{"compound": "dissociation of surface-bound cyclo[CH2CH2CH2CHCH] into cyclo[CH2CH2CHCHCH]* and H* on TaSi2(10-12) terminated by Si", "method": "r2SCAN+rVV10//rev-vdW-DF2", "remark": "not checked against measurements", "reaction energy E_rxn, non-interacting separate adsorbates [eV]": -0.08}
{"compound": "a Si dangling bond (backed by two Si and one O) near the interface of HfO2/SiO2 on Si(001)", "system": "0.5 Å into the Si from interface 4, the lower (001) face of Si against SiO2, total charge -1, reaction: Si-H + H in a bond of the channel → bare Si + H2", "method": "HISS", "remark": "one path at one site in one model; the bonds that change differ from those named; the products have a lower arrangement; the same calculation in HSE06 missed its lab check", "E_TS − E_FS [eV]": 0.81, "total-energy change from initial to final state [eV]": 0.97}